At the r²SCAN level, alpha-Ta5Si3 (initial symmetry I4/mcm) (remark: doubtful: it includes the strain energy of another functional's geometry) shows a relative energy E_rel (reference: Fmmm structure) of 2.98 meV atom⁻¹.